A C atom (in C2H8NOSi; bonded to 3 H and N; one of 2 alike) of the adsorbed product of the step O-SiH(NMe2)2* + H2O → O-SiH(NMe2)(OH)* + HNMe2 (earlier: SiH(NMe2)3 binds at O-H and loses NMe2 as HNMe2) on α-cristobalite SiO2(101) surface with 4.9 single silanol groups per nm² (at a coverage of 0.61/nm²) was studied in PBEsol ΔSCF on r2SCAN+rVV10 geometries (remark: not checked against measurements; the product may have lower forms), where its C 1s core-electron binding energy shift (ΔCEBE) from C attached to 3 H and one N in gaseous (Me2N)3SiH equals 0.12 eV.
Within DFT (r2SCAN), the complex formed by a nitrogen vacancy and silicon replacing aluminum in AlN (total magnetic moment 0 μB for q = +2 and 1 μB for q = +1) (remark: the pair isn't bound at some charges; such barriers missed their lab check, and real ones can be far lower) is found to have a ΔEb for e⁻ capture (Marcus), initial charge state +2 of 0.64 eV, a classical thermal barrier for hole capture from the 1D configuration-coordinate model, starting charge state +1 of 1.03 eV and a Marcus-theory energy barrier to hole capture, initial charge +1 of 0.76 eV.
Within ωB97M-V/SMD//B3LYP-D4, transition state 2 of the Ge(OH)-OGeOH + OH⁻ reaction in aqueous solution (Ge–O scission, cluster model of GeO) (3 further explicit waters, etchant at 1 mol/L, associative path; at this point: 2 H transfers) is found to have a Wiberg bond index of the Ge–O bond to the leaving group of 0.45, an IAO-derived charge of the germanium center of 0.78 e and an IAO-derived partial atomic charge on the O being displaced of -0.79 e.
Within HSE06 band edges on the r2SCAN+rVV10 line-up, a shorted metal-ferroelectric-metal structure of Pca2_1 Hf0.5Zr0.5O2(001) with Ti-terminated TiN(111) as top and bottom electrodes (film: 8 cation layers of ordered alloy, electrodes: rock-salt TiN strained to film, model: abrupt and single-domain, P reference: cubic fluorite, top interface: 1/6 O added per outermost cation, P direction: toward top) (remark: this method missed its lab check; sensitive to spin) is found to have an electron SBH at the interface on the head side of the polarization vector of 1.15 eV.
An In atom (bonded to 6 O; 2.99 Å from the defect) at interstitial H (charge +1; as a hydroxyl; nearest metals Zn at 2.3 Å, Zn at 2.4 Å, Zn at 2.5 Å, Zn at 2.6 Å and In at 2.8 Å) in amorphous multicomponent oxide with In, Ga and Zn cations in a mole ratio of 1:3:6 was studied in LAK on r2SCAN geometries (remark: such values missed their lab check, which had only other elements; a learned potential made the glass; includes a lasting rearrangement of the glass), where its ¹¹⁵In NMR quadrupolar coupling parameter C_Q equals 185 MHz.
a Si dangling-bond site (neighbours: two O, one Ge) near the SiO2-on-Ge(001) interface (1.1 Å deep in a-SiO2, measured from interface 2) was studied in hybrid DFT (HSE06) (remark: one site in one model; a nearby site is lower; a lower state of another sort isn't counted; this method missed its lab check), where its effective correlation energy U (negative for negative-U behavior), charge state 0 equals -0.29 eV.
An O atom (bonded to 1 Ga and 2 Zn at 1.81 to 1.98 Å) (the higher in coupling of 2 such) in amorphous ternary oxide containing gallium and zinc in a mole ratio of 1 to 2 (quenched sample no. 4, free of defects) was studied in HSE06 on r2SCAN geometries (remark: such values missed their lab check; a learned potential made the glass), where its oxygen-17 quadrupolar coupling C_Q equals 5.38 MHz.
Within PBEsol on HSE06 geometries, the complex formed by a zirconium vacancy and phosphorus replacing silicon in zircon-type ZrSiO4 (charge 0, spin 1/2, about C1 symmetry, nucleus: Zr with 8 O at 1.97 to 2.38 Å, 2.38 Å from the atom with the most spin) (remark: this charge is never the stable one) is found to have a quadrupolar coupling constant of ⁹¹Zr of -43.7 MHz and a site spin magnetisation (Voronoi-cell integration) of -0.009 electrons.
gaseous Al2Mg(acac)4(OiPr)4 (from the crystal with space group Ccce, 2 formula units per primitive cell) was studied in rev-vdW-DF2, where its permanent electric dipole moment (μ) equals 0.01 D, its lowest harmonic frequency equals 17 cm-1, its mean distance between bonded aluminum and oxygen atoms equals 1.904 Å, its mean distance between bonded magnesium and oxygen atoms equals 1.955 Å and its mean bridged Al-Mg distance equals 2.921 Å.
Within DFT (r2SCAN), ruthenium replacing dysprosium in Dy2O3 (space group Ia-3, cubic) (site 8a, first coordination shell 6 × O, average site–O distance 2.28 Å) is found to have a net atomic charge of Ru from Bader analysis, defect charge state +4 of 2.31 e, a net atomic charge of Ru from Bader analysis, defect charge state +3 of 2.23 e, a net atomic charge of Ru from Bader analysis, defect charge state +2 of 2.12 e, a net atomic charge of Ru from Bader analysis, defect charge state +1 of 1.84 e, a net atomic charge of Ru from Bader analysis, defect charge state 0 of 1.49 e and a net atomic charge of Ru from Bader analysis, defect charge state -1 of 1.06 e.
Within DFT (r2SCAN), Co in place of Al at the Σ = 9 (221) symmetric tilt grain boundary (tilt axis [1-10]) in CsCl-type NiAl (0.74 nm² per solute atom) (remark: not checked against measurements) is found to have an impurity segregation energy at the most favourable site with respect to a substitutional lattice site in bulk NiAl (negative = exothermic) of -0.21 eV.
Within r2SCAN+rVV10//rev-vdW-DF2, the reaction 5 TiCl4(g) + 16 Si2Cl6(g) → Ti5Si3(s) + 29 SiCl4(g) (remark: this method missed its lab check, putting depositions too far uphill) is found to have a ΔEel for the reaction of 0.35 eV, a ΔG at 200 °C with each gas at 1 bar of -3.40 eV, a ΔG at 300 °C with each gas at 1 bar of -4.06 eV and a ΔG at 400 °C with each gas at 1 bar of -4.68 eV.
An O atom (bonded to Ru, and to As and Ga of the surface) of intact adsorbed RuO4 on bare (110) face of GaAs (at a coverage of 0.74/nm²) was studied in r2SCAN+rVV10 (remark: partly dissociated, with a bond stretched by over 18%; a bond of the surface opens), where its O–Ru bond length equals 2.01 Å, its length of the O-As bond to the substrate equals 1.87 Å, its length of the O-Ga bond to the substrate equals 1.96 Å and its vertical distance above the highest heavy atom of the adsorbate-free surface equals 0.6 Å.
the second intermediate in the aqueous cleavage of the In-O bond of In(OH)2(H2O)-OSi(OH)3 (a cluster model of a silicate of In) by H3PO4 (3 further explicit waters, etchant at 1 mol/L, a path on which the metal first binds the new group; at this point: with the bond whole and a new group other than water on the metal) was studied in B3LYP-D4/C-PCM, where its indium–oxygen separation along the bond to the leaving group equals 2.268 Å.
Within DFT (r2SCAN), tungsten replacing indium in InAlP2 (space group P-4m2, tetragonal) (remark: the spin is unsure) is found to have an unpaired electron count at charge +2 of 1, an unpaired electron count at charge +1 of 2, a μ_W in the PAW sphere at defect charge state q = +2 of 0.86 Bohr magnetons and a μ_W in the PAW sphere at defect charge state q = +1 of 1.50 Bohr magnetons.
Within hybrid DFT (HSE06), a vacant As site near the interface of Al2O3 with As-terminated In0.5Ga0.5As(001) (1.1 Å into the In0.5Ga0.5As from interface 1, the upper As-terminated (001) face of In0.5Ga0.5As against Al2O3, at a site bonded to 1 Al + 1 Ga + 1 In) (remark: one site in one model; one charge is only metastable; not converged with the cell's size; this method missed its lab check; includes rebonding) is found to have a defect level above the In0.5Ga0.5As VBM for a change of charge from +2 to +1 with atoms frozen in the initial-state geometry of 0.96 eV, a relaxation energy after the vertical transition from charge +2 to +1 of 1.16 eV and an offset ΔQ of the potential energy minima in the configuration coordinate diagram, +2/+1 of 17.6 amu^½ Å.
A Zn atom (bonded to 5 O; 3.99 Å from the defect) at interstitial H (charge -1; as H on metal; nearest metals In at 1.8 Å, In at 2.1 Å, Zn at 2.2 Å, Zn at 2.4 Å and Zn at 3.2 Å) in amorphous In-Ga-Zn oxide (In:Ga:Zn = 1:1:4) was studied in DFT (r2SCAN) (remark: such values missed their lab check; a learned potential made the glass; usually not the lowest form at this charge), where its C_Q(⁶⁷Zn) equals -12.6 MHz and its asymmetry parameter η of the electric field gradient tensor equals 0.80.
Within DFT (r2SCAN), an O atom (bonded to 3 In and 1 Zn; 3.42 Å from the defect) at interstitial H (charge -1; as H on metal; nearest metals Zn at 1.7 Å, In at 1.9 Å, Zn at 2.8 Å, Zn at 3.0 Å and Zn at 3.4 Å) in amorphous ternary oxide containing indium and zinc in a mole ratio of 2 to 1 (remark: not checked against measurements; a learned potential made the glass; usually not the lowest form at this charge; includes a lasting rearrangement of the glass; without the cell's charged background, about 0.2 eV higher per unit of positive charge; with the core hole its sign may differ) is found to have an initial-state oxygen 1s core-electron binding energy minus its mean value in the film without defects of -0.20 eV and an initial-state O 1s core-level shift (CLS) from the same atom's binding energy in the pristine structure of -0.08 eV.
Within optB88-vdW//rev-vdW-DF2, Mo((CH3)3CN)2(N(CH3)2)2 adsorbed on Mo(110) precovered with 4.6 CO per nm² (surface cell area 1.75 nm²) (remark: the same calculation in rev-vdW-DF2 missed its lab check on clean surfaces) is found to have an Ead (negative = bound) of -5.01 eV and a change in adsorption energy relative to the clean surface (positive = weaker binding) of -0.32 eV.
the reaction Ru(C6H6)(chd)* → Ru(chd)* + C6H6* on Ru(0001) precovered with 7.5 CO per nm² (1.59 nm² cell, chd: 1,3-cyclohexadiene) was studied in harmonic transition-state theory on optB88-vdW//rev-vdW-DF2 (remark: the same calculation in rev-vdW-DF2 missed its lab check on clean surfaces' barriers; the path may rise further; any barrier to entering the layer is left out; only an estimate, as no saddle converged; may be too fast, as any rise to the separated fragments isn't counted), where its log10 of the reactive sticking probability at 300 °C, assuming no blocking by the layer equals 0.0.
Within hybrid DFT (HSE06), an O atom (bonded to 3 Ga at 1.89 to 1.93 Å; 2.5 Å from the defect's centre; 6.1 Å into the β-Ga2O3 from the other interface) at an O vacancy (charge +2; 6.0 Å into the β-Ga2O3 from the interface) in a stack of amorphous Al2O3 on β-Ga2O3(-201) (remark: one small model of the interface; the glass has partly ordered) is found to have a ground-state intrinsic atomic orbital charge q_IAO of O of -0.75 e.
TaBr5/Si-terminated TaSi2(10-12) with an H precoverage of 13.8 nm⁻² (surface cell area 1.53 nm²) was studied in rev-vdW-DF2 (remark: it may split as it lands), where its longest Ta-Br bond length in the adsorbate equals 2.50 Å.
gaseous AsMe2(NEtMe) (name: (ethylmethylamino)dimethylarsine) was studied in ωB97X-D3(BJ), where its minimum As–C distance between central atom and ligand equals 1.952 Å, its longest As–C distance from the central atom to a ligand equals 1.962 Å, its distance between As and N equals 1.847 Å, its C-As-C bond angle equals 96 °, its smallest ∠(C–As–N) equals 99 ° and its largest angle subtended at As by C and N equals 102 °.
An O atom (bonded to 4 In; 2.73 Å from the defect) at an O vacancy holding two H (charge +2; as one H on metal and a hydroxyl; the missing O was bonded to 4 In; nearest metals In at 2.1 Å, In at 2.2 Å, In at 2.5 Å, In at 2.6 Å and Ga at 3.6 Å) in amorphous ternary oxide containing indium and gallium in a mole ratio of 2 to 1 was studied in DFT (r2SCAN) (remark: such values missed their lab check; a learned potential made the glass), where its oxygen-17 quadrupolar coupling C_Q equals -2.77 MHz and its asymmetry parameter η of the electric field gradient tensor equals 0.83.